crystal	case	theory	remark	electron Schottky barrier shift (positive if the effective work function rises) [eV]
Ti_Si defect in an a-HfO2/a-SiO2 stack between TiN(001) electrodes with 1.7 surplus O/nm²	2.8 Å from the electrode's outer plane at interface 2 (with the amorphous SiO2), at a site bonded to 4 O, 8.6×10¹³ per cm²	LAK	one site in one model; only its sign was checked against measurements	0.10